DFT results

formula, functional, remark, result
"P63/mmc Ti2AlC(0001) on Im-3m Cr(110), fit 2", r2SCAN+rVV10, -, closest atomic contact across the interface 2.65 angstrom
"Fm-3m Au(100) on Fm-3m RbF(100), fit 2", r2SCAN+rVV10, this method failed a lab check: work of separation, interfacial work of separation 0.352 J m-2
Ta2Ni(110) on a tetragonal ZrO2(001) substrate, r2SCAN+rVV10, this method failed a lab check: work of separation, interfacial work of separation 3.07 J m-2
Pt3Ge2(001) on a CaCrO4(100) substrate, r2SCAN+rVV10, -, closest atomic contact across the interface 1.88 angstrom; interface dipole potential step ΔV -0.445 eV
Sb(0001) on a NiAl(110) substrate, r2SCAN+rVV10, -, interfacial work of separation 1.04 J m-2; closest atomic contact across the interface 2.46 angstrom; work function of the film minus that of the substrate -0.641 eV
FeS2(100) on a BeSe(110) substrate, r2SCAN+rVV10, -, interfacial work of separation 0.538 J m-2; closest atomic contact across the interface 2.15 angstrom; interface dipole potential step ΔV -0.338 eV
Cmc21 MoP2(021) on C2/c Y2MoO6(100), r2SCAN+rVV10 with HSE06 band edges, this method failed a lab check: a barrier's change between two metals on one substrate, Schottky barrier height for electrons 0.484 eV; Schottky barrier height for holes 2.85 eV
PtTe2 on HfSe2, r2SCAN+rVV10, "unreliable, as it has next to no gap", interlayer binding energy 14.5 meV/Å²; interlayer distance 3.57 angstrom; potential step due to the interface dipole -0.150 eV